First-principles data

SnGeSi4N8 (space group #82) by PET-OMat-S (machine-learned potential) → formation energy -0.65 eV per atom
CaLiSeF (space group #129), constrained to the SrLiSeF lattice by DFT (PBEsol) → shear modulus (Hill average) 18.86 GPa, Young's modulus (Hill average) 47.64 GPa, elastic constant C11 79.59 GPa, elastic constant C12 6.04 GPa, elastic constant C13 17.28 GPa
RuCo4Al5 (space group #123) by DFT-LDA → density of states within about 0.2 eV of the Fermi level 0.383 states/eV per atom
AgS2TaO7 (space group #63), (100) in-plane biaxial strain of +0.8% by HSE06+D3(BJ) → calculated smallest direct gap 3.623 eV
Au6InGe (space group #65) by r2SCAN meta-GGA → density of states within about 0.4 eV of the Fermi level 0.326 states/eV per atom, energy relative to the I4/mmm order 6.210 meV/atom
famatinite-type In3GaAs4 (space group I-42m) by r2SCAN meta-GGA → elastic Debye temperature 269.1 K
Mo5Pd (space group #123), constrained to the Ta5Pd lattice by DFT (PBEsol) → density of states within about 0.2 eV of the Fermi level 1.202 states/eV per atom
TiMoSe2Te2 (space group #156), (0001) in-plane biaxial strain of +1.6% by vdW-DF-cx (remark: doubtful: the average over energy may be far from the value at the Fermi level itself, and can even change the other way) → density of states within about 0.2 eV of the Fermi level 0.329 states/eV per atom